Computed values

At the r²SCAN level, Ca2 In1 Pd5 (#139) shows a K_0 of 104 GPa.
At the r2SCAN+rVV10 level, Ca1 S2 Sn1 (#11) shows a K_0 of 48 GPa.
According to r²SCAN, Ga5 Ru6 Ta1 (#65) has a K_0 of 238 GPa.
According to r²SCAN, NiCuIn4 (P4/mmm) has a K_0 of 82 GPa.
According to r²SCAN, Co1 Pt2 (#139) has a K_0 of 240 GPa.
At the r2SCAN+rVV10 level, Ag1 Bi2 Sc1 (#129) shows a K_0 of 69 GPa.
At the r2SCAN+rVV10 level, Ca5 Sb4 Sr1 (#12) shows a K_0 of 31 GPa.
At the r²SCAN level, SrLaPd2In4 (Amm2) shows a K_0 of 64 GPa.
At the r²SCAN level, C3 S3 Sc2 Y4 (#15) shows a K_0 of 115 GPa.
At the r²SCAN level, LuAgSn (P63mc) shows a K_0 of 81 GPa.
According to r²SCAN, B2 Mo1 Sc1 (#38) has a K_0 of 205 GPa.
According to r²SCAN, Al6 La2 Zn3 (#189) has a K_0 of 77 GPa.
According to r2SCAN+rVV10, La4PS3 (I4/mmm) has a K_0 of 85 GPa.
At the r²SCAN level, Ca2 Mo1 Ni3 P4 (#115) shows a K_0 of 128 GPa.
According to r2SCAN+rVV10, Bi1 Gd1 Pd1 (#216) has a K_0 of 88 GPa.
According to r²SCAN, V3WMo4 (P4/mmm) has a K_0 of 253 GPa.
According to r²SCAN, TiNiCu (I4mm) has a K_0 of 175 GPa.
According to r²SCAN, LaScNpO6 (P-31c) has a K_0 of 124 GPa.
According to r2SCAN+rVV10, IrCl4F6 (P21/c) has a K_0 of 13 GPa.
According to r2SCAN+rVV10, F2 O1 Te1 (#4) has a K_0 of 29 GPa.
According to r2SCAN+rVV10, C7H5NO5Sr (P-1) has a K_0 of 39 GPa.
At the r²SCAN level, Ba1 C2 Fe2 (#139) shows a K_0 of 99 GPa.
At the r²SCAN level, Ruddlesden–Popper Na2La2Ti3O10 shows a K_0 of 135 GPa.
According to r²SCAN, LaCuP (P63/mmc) has a K_0 of 102 GPa.